Calculated properties

formula	space group	case	method	remark	result
CdTe	F-43m	in biaxial tension in (111), equal strains in the plane, free along its normal	HSE06 on r2SCAN geometries	not checked against measurements; in r2SCAN an instability sets in before the peak	theoretical biaxial strength estimated at the peak-stress strain from r2SCAN 6.62 GPa
ZrSiO4 (zirconium silicate)	I41/amd	P_{Si}-H_{i} pair, charge -1, spin 1/2, about C1 symmetry, nucleus: Zr with 8 O at 2.20 to 2.36 Å, with the most spin	HSE	hardly checked against measurements for such a metal; this charge is never the stable one; the orbital term is left out, and may be large; the isotropic part lacks core polarization	anisotropic component (A∥ − A_iso)/2 of the ⁹¹Zr hyperfine tensor 27.1 MHz
rhodium interstitial in amorphous CaMgSi2O6	-	q = +1, mean over supercells	r²SCAN	a learned potential made the glass	QTAIM charge of Rh at the start of migration 0.54 e; initial-state total magnetic moment for migration 1 μ_B; dNN(Rh) in the initial state of migration 2.09 Å; strain energy of the amorphous host at the initial state of the hop 1.34 eV
monoclinic zirconium dioxide	-	C_{i}, net magnetization 1 μB (q = -1), 0 μB (q = -2), metastable geometry for q = -1	HISS	one charge is never the lowest (negative U); such barriers missed their lab check, and real ones can be far lower	classical electron trapping barrier from configuration-coordinate potential energy curves, defect charge -1 before capture 0.27 eV; Marcus barrier for electron capture in charge state -1 0.25 eV
amorphous multicomponent oxide with In, Ga and Zn cations in a mole ratio of 1:4:1	-	O atom (bonded to 2 Ga and 1 Zn; 3.09 Å from the defect) at an O vacancy holding two H (charge 0; as two H on metals; the missing O was bonded to 1 In, 1 Ga and 2 Zn; nearest metals Zn at 1.9 Å, Zn at 2.0 Å, In at 2.2 Å, Ga at 2.3 Å and Ga at 3.6 Å)	r²SCAN	not checked against measurements; a learned potential made the glass; includes a lasting rearrangement of the glass; with the core hole its sign may differ	initial-state O 1s core-level binding energy shift relative to the O average in the defect-free film 0.14 eV; change in the atom's initial-state O 1s binding energy on introducing the defect 0.04 eV
Si–Ge bond cleavage in SiH(GeH3)F-GeH3 (a cluster model of SiGe) by HF in aqueous solution	-	3 additional explicit water molecules, 1 M etchant, associative mechanism	ωB97M-V/SMD//B3LYP-D4	this method missed its lab check	G(first intermediate, adduct) − G(separated reactants) at 25 °C 29.0 kJ mol⁻¹
W	Im-3m	step along [0-11] (that of faces tilted towards (100)) on the (211) surface, unreconstructed, one layer high, from the vicinal (12 5 5) surface with terraces 15.5 Å wide	GGA-PBEsol	the same calculation in r2SCAN+rVV10 missed its lab check; depends on the convention for the terraces' area, here their perpendicular projection	E_step per period along the step 670 meV; step line energy 150.2 meV/Å
β-Ga2O3(010) (clean surface)	-	etch step *GaF + HF(g) → *GaF-F + H (on 1 O), where F is shared with Ga (HF splitting its H-F bond; once the site has reacted with 1 HF), cell area 1.37 nm²	rev-vdW-DF2//r2SCAN+rVV10	not checked against measurements; other bonds change too; the surface is metastable, as it has a lower form	energy of the same dissociation from the separated reactants to its lowest product found, which may be bonded otherwise than in the equation -1.57 eV
monoclinic hafnia	-	Ca_{Hf}-N_{O} pair, charge -2, spin 1/2, on the O site with 4 Hf at a mean 2.20 Å, about C1 symmetry, nucleus: O with 3 Hf at 2.04 to 2.17 Å, 2.77 Å from the atom with the most spin	HSE	-	p-orbital spin population in the atom's PAW sphere 0.027 electrons
α-cristobalite SiO2(101) with a single-silanol density of 4.9 nm⁻²	-	reaction O-Zr(NEtMe)3* + H2 → O-ZrH(NEtMe)2* + HNEtMe (co-reactant's ligand exchange; following O-H* + Zr(NEtMe)4 → O-Zr(NEtMe)3* + HNEtMe; the grafted Zr is bonded to one O and one OH of the surface), cell area 1.63 nm²	transition-state theory on RPBE//r2SCAN+rVV10	r2SCAN+rVV10 missed its lab check on barriers; a barrierless path may exist	log10 of the pseudo-first-order rate constant (s⁻¹) for reaction of a free site with the gas at 1 Torr and 100 °C -10.9; log10 of the pseudo-first-order rate constant (s⁻¹) for reaction of a free site with the gas at 1 Torr and 200 °C -7.8; log10 of the pseudo-first-order rate constant (s⁻¹) for reaction of a free site with the gas at 1 Torr and 300 °C -5.7; log10 of the pseudo-first-order rate constant (s⁻¹) for reaction of a free site with the gas at 1 Torr and 400 °C -4.3
amorphous In-Ga-Zn oxide (In:Ga:Zn = 2:3:1)	-	O atom (bonded to 3 Ga at 1.84 to 1.95 Å), defect-free, quenched sample 6	LAK on r2SCAN geometries	such values missed their lab check; a learned potential made the glass	electric quadrupole coupling constant C_Q of the O-17 nucleus 5.94 MHz
SiO2 on strained Si0.75Ge0.25(110), lattice-matched in-plane to Si	-	Si dangling bond (backed by three Si, a centre of the Pb family) with added OH near the interface, 1.0 angstroms inside the Si0.75Ge0.25 from interface 1	HSE	one site in one model; the site was built around H, so may be tight; a lower structure may be missing; its depth differs with its charge; not checked against measurements	energy of the passivation reaction with O2 and H2 molecules as atom reservoirs, Fermi level at the mid-gap of Si0.75Ge0.25, exothermic < 0 -4.18 eV; passivation reaction energy (negative if exothermic) from H2O, releasing 1/2 H2, Fermi level at mid-gap of Si0.75Ge0.25 -1.56 eV
Si(110):H (1 H per top Si) + 0.8 HF/nm²	-	recoil ejection of H from the surface, H coordinated to 1 Si of the surface and sitting 1.14 Å below the top atom, one run after a 4.007 eV kick straight out along the normal, lateral cell area 1.25 nm², 0 K	r2SCAN molecular dynamics	-	site-projected magnetic moment of the H (atomic spheres) at 1.98 fs 0.00 μ_B; site-projected magnetic moment of the H (atomic spheres) at 4.24 fs 0.00 μ_B; site-projected magnetic moment of the H (atomic spheres) at 7.33 fs 0.23 μ_B; site-projected magnetic moment of the H (atomic spheres) at 12.41 fs 0.34 μ_B; site-projected magnetic moment of the H (atomic spheres) at 20.51 fs 0.37 μ_B; site-projected magnetic moment of the H (atomic spheres) at 31.01 fs 0.38 μ_B
one Zr atom on free-standing monolayer 1H-MoSe2 with a vacancy of one Mo and all its six Se neighbours	-	-	RPBE on r2SCAN+rVV10 geometries	not checked against measurements; the empty opening is metastable; leaving the opening costs more	Eb for penetration through the sheet, from the most stable site 0.21 eV
wurtzite beryllium oxide	P63mc	C_{i}	HSE	-	r_min(C–O), charge state q = +4 1.26 Å; r_min(C–O), charge state q = +2 1.24 Å; r_min(C–O), charge state q = +1 1.19 Å; r_min(C–O), charge state q = -1 1.35 Å; r_min(C–O), charge state q = -2 1.39 Å
thermal MoI4–SiHCl3–H2 ABC ALD cycle for MoSi2 on the Mo/Si-terminated (110) face of tetragonal MoSi2	-	doses: 10 Pa for 2 s then 100 Pa for 10 s then 100 Pa for 10 s, with 5 s purges	a mean-field microkinetic model on RPBE//rev-vdW-DF2 (worse than guessing on published processes)	this model missed its lab check; growth from the precursor alone may be false; some by-products' volatility is assumed; a dose's limit may be the assumed depth at some temperatures	lower bound of the atomic layer deposition temperature window, scanned over 50–400 °C 175 °C; upper temperature limit of the ALD window (scanned from 50 to 400 °C) 325 °C